[LAK on r2SCAN geometries] amorphous InGaZnO₄ quenched at 270 K/ps, O atom (of a hydroxyl; neighbours Ga at 1.83 Å (which has 4 O); H at 0.969 Å; 0.97 Å from the defect) at interstitial H (charge -1; as a hydroxyl; nearest metals Ga at 2.3 Å, Ga at 2.8 Å, In at 3.3 Å, In at 3.3 Å and In at 3.6 Å) (remark: such values missed their lab check; a learned potential made the glass; metals trap two of the electrons, and in HSE06 such forms are almost never as stable as charge +1): quadrupole coupling C_Q of ¹⁷O = -7.13 MHz, field-gradient asymmetry η = 0.81
[r2SCAN with semicore states] amorphous In-Ga-Zn oxide (In:Ga:Zn = 4:2:3), O atom (bonded to 2 In, 1 Ga and 1 Zn at 1.92 to 2.20 Å), defect-free, quenched sample 1 (remark: such values missed their lab check; a learned potential made the glass): quadrupole coupling C_Q of ¹⁷O = 2.03 MHz
[r2SCAN] In-Ga-Zn oxide (amorphous, 1:1:2 metal atomic ratio), O atom (bonded to 2 In, 1 Ga and 1 Zn; to 2 In and 1 Ga without the defect; 3.46 Å from the defect) at an O vacancy (charge 0; the missing O was bonded to 1 In and 3 Zn; nearest metals In at 1.6 Å, Zn at 1.8 Å, Zn at 2.3 Å, Zn at 2.4 Å and Ga at 3.6 Å) (remark: such values missed their lab check; a learned potential made the glass): quadrupole coupling C_Q of ¹⁷O = 4.16 MHz, field-gradient asymmetry η = 0.64
[HSE06 on r2SCAN geometries] amorphous Ga-Zn oxide (Ga:Zn = 1:5), O atom (bonded to 1 Ga and 2 Zn; 3.35 Å from the defect) at interstitial H (charge -1; as a hydroxyl; nearest metals Zn at 2.3 Å, Zn at 2.4 Å, Ga at 2.5 Å, Zn at 2.5 Å and Zn at 2.6 Å) (remark: such values missed their lab check; a learned potential made the glass; it may ionize in a larger cell; metals trap two of the electrons, and in HSE06 such forms are almost never as stable as charge +1; includes a lasting rearrangement of the glass; the sign means little, as η is near 1): quadrupole coupling C_Q of ¹⁷O = 3.65 MHz
[LAK on r2SCAN geometries] amorphous In-Ga-O with In:Ga = 2:1, O atom (bonded to 2 In and 2 Ga; 3.48 Å from the defect) at interstitial H (charge +1; as a hydroxyl; nearest metals Ga at 2.4 Å, In at 2.4 Å, Ga at 2.6 Å, Ga at 2.6 Å and In at 2.8 Å) (remark: such values missed their lab check; a learned potential made the glass; includes a lasting rearrangement of the glass): quadrupole coupling C_Q of ¹⁷O = 2.37 MHz
[HSE06 on r2SCAN geometries] In-Ga-Zn oxide (amorphous, 1:3:2 metal atomic ratio), O atom (bonded to 2 Ga and 1 Zn at 1.83 to 1.95 Å), defect-free, melt-quenched sample 2 (remark: such values missed their lab check; a learned potential made the glass): quadrupole coupling C_Q of ¹⁷O = 5.21 MHz
[HSE06 on r2SCAN geometries] In-Ga-Zn oxide (amorphous, 3:1:2 metal atomic ratio), O atom (bonded to 1 In and 4 Zn; 2.91 Å from the defect) at an O vacancy holding two H (charge +2; as one H on metal and a hydroxyl; the missing O was bonded to 2 In, 1 Ga and 1 Zn; nearest metals In at 2.0 Å, In at 2.2 Å, Ga at 2.2 Å, Zn at 2.9 Å and Ga at 3.4 Å) (remark: such values missed their lab check; a learned potential made the glass): quadrupole coupling C_Q of ¹⁷O = 1.61 MHz
[HSE06 on r2SCAN geometries] amorphous In-Zn oxide (In:Zn = 1:2), O atom (neighbours Zn at 2.02 Å (which has 4 O), Zn at 2.06 Å (4 O), Zn at 2.09 Å (4 O), In at 2.12 Å (5 O); 2.34 Å from the defect) at an O vacancy (charge +2; the missing O was bonded to 3 In and 2 Zn; nearest metals Zn at 2.2 Å, In at 2.4 Å, In at 2.4 Å, Zn at 2.4 Å and In at 2.6 Å) (remark: such values missed their lab check; a learned potential made the glass): quadrupole coupling C_Q of ¹⁷O = 3.66 MHz, field-gradient asymmetry η = 0.42
[r2SCAN with semicore states] amorphous In-Zn oxide (In:Zn = 1:1), O atom (bonded to 1 In and 3 Zn at 1.95 to 2.11 Å), defect-free, quenched sample 3 (remark: such values missed their lab check; a learned potential made the glass): quadrupole coupling C_Q of ¹⁷O = 2.87 MHz
[HSE06 on r2SCAN geometries] amorphous In-Ga-O with In:Ga = 1:1, O atom (bonded to 2 In and 2 Ga; 3.82 Å from the defect) at an O vacancy holding one H (charge +1; as H on metal; the missing O was bonded to 1 In and 2 Ga; nearest metals Ga at 1.8 Å, Ga at 2.2 Å, In at 2.5 Å, Ga at 2.8 Å and In at 3.6 Å) (remark: such values missed their lab check; a learned potential made the glass): quadrupole coupling C_Q of ¹⁷O = 2.34 MHz
[r2SCAN] In-Ga-Zn oxide (amorphous, 1:2:1 metal atomic ratio), O atom (bonded to 2 Ga and 1 Zn; 3.14 Å from the defect) at an O vacancy (charge 0; the missing O was bonded to 3 Ga; nearest metals Ga at 1.5 Å, Ga at 1.7 Å, Ga at 2.6 Å, Ga at 3.4 Å and Zn at 3.4 Å) (remark: such values missed their lab check; a learned potential made the glass): quadrupole coupling C_Q of ¹⁷O = -4.63 MHz, field-gradient asymmetry η = 0.83
[HSE06 on r2SCAN geometries] In-Ga-Zn oxide (amorphous, 4:1:1 metal atomic ratio), O atom (bonded to 3 In and 1 Ga; 2.46 Å from the defect) at an O vacancy holding one H (charge -1; as H on metal; the missing O was bonded to 4 In; nearest metals Ga at 1.7 Å, In at 1.7 Å, In at 1.8 Å, In at 3.2 Å and Zn at 3.6 Å) (remark: such values missed their lab check; a learned potential made the glass; it may ionize in a larger cell; metals trap two of the electrons, and in HSE06 such forms are almost never as stable as charge +1): quadrupole coupling C_Q of ¹⁷O = 4.69 MHz